Task: estimate the DFT-r2SCAN result for the (100) surface of LaNb2O6 (Pnma).
Answer: E_surf 1.17 J/m^2

Task: estimate the DFT-r2SCAN result for the (01-15) surface of Ti₄Mo₂Fe₇ (R-3m, #166).
Answer: E_surf 2.67 J/m^2